First-principles data

V_O defect in the interface region of a-HfO2 on a-In3GaZn2O8, z = 5.5 Å into a-HfO2 (z = 0 at interface 2), bonding neighbors: 3 Hf | r2SCAN (remark: one site in one model; shallow levels aren't counted; a lower structure may be missing) | q for E_VBM ≤ E_F ≤ E_CBM in a-In3GaZn2O8: 2 e
HN(CH3)2 adsorbed on Co/Si-terminated CoSi2(110) | detailed balance with unit sticking on r2SCAN+rVV10//rev-vdW-DF2 (remark: the same calculation in rev-vdW-DF2 missed its lab check on binding energies) | log10(k_des/s⁻¹) at 200 °C: 3.7 | log10(k_des/s⁻¹) at 300 °C: 6.0 | log10(k_des/s⁻¹) at 400 °C: 7.6
dimerized Si(100)-(2×1) surface saturated with one H atom per dimer atom, reaction Si-H* + AcOH → Si-OAc* + H2 (AcOH = acetic acid), 1.18 nm² surface unit cell, gas-phase pressure of 10 Pa | transition-state theory on HSE06-D3(BJ)//r2SCAN+rVV10 (remark: r2SCAN+rVV10 missed its lab check on sticking probabilities) | log10 of the net turnover frequency in s⁻¹ at 150 °C, neglecting competing reactions: -9.1 | log10 of the net turnover frequency in s⁻¹ at 250 °C, neglecting competing reactions: -7.3 | log10 of the net turnover frequency in s⁻¹ at 350 °C, neglecting competing reactions: -6.1 | log10 of the net turnover frequency in s⁻¹ at 450 °C, neglecting competing reactions: -5.2
surface reaction Rh(CH2CHCH2)(CO)2* + H* ⟶ Rh(CO)2* + CH3CHCH2* on the Rh(211) slab | r2SCAN+rVV10//rev-vdW-DF2 (remark: the same calculation in rev-vdW-DF2 missed its lab check; the saddle is only one stage's, and another may be higher; DFT didn't follow the whole path; the slab's lower magnetic state isn't used) | E_TS − E_IS, with the reactants adsorbed separately as the initial state: 1.04 eV
P at the Σ13 (31-40)[0001] STGB in hcp Ru, Γ = 1/0.83 atoms/nm² | RPBE (remark: only its sign in r2SCAN was checked against measurements; the host has moments that may be an artifact) | Rice-Wang change in work of separation per solute atom, solute at its most stable site on either fracture surface (negative if embrittling): -1.00 eV
F2 on the 2×1 reconstructed Ge(100) surface terminated by one H per dimer atom, coverage 0.78 per nm², reacted: split into HF (with H from the surface, unbound) and F (on Ge), 1 F-F bond opened | ωB97M-V//r2SCAN+rVV10 (remark: not checked against measurements) | reactive adsorption energy E_ads vs. gas-phase adsorbate (more negative = stronger binding): -6.60 eV
the reaction MoO(H2O)(NH)* → MoO(NH)* + H2O* on Mo/N-terminated β-Mo2N(001) | harmonic transition-state theory on RPBE//rev-vdW-DF2 | log10 of the forward rate constant in s⁻¹ at 200 °C: 9.0 | log10 of the forward rate constant in s⁻¹ at 300 °C: 9.8 | log10 of the forward rate constant in s⁻¹ at 400 °C: 10.4 | log₁₀(k_−1/s⁻¹), reverse step, per site with θ = 1 for each reacting adsorbate, T = 300 °C: 9.8
aqueous conversion of [Al(C6H4O2)(OH)(H2O)3] (octahedral, singlet, ligand bound by 2 phenolic O) to [Al(C6H4O2)(OH)(H2O)2] (trigonal bipyramidal, singlet, ligand bound by 2 phenolic O), balanced by liquid water; ligand, in any protonation state: catecholate | r2SCAN-D4/SMD//B3LYP-D4 with no outer waters (remark: not checked against measurements) | change in standard Gibbs free energy at 25 °C: 1.0 kJ/mol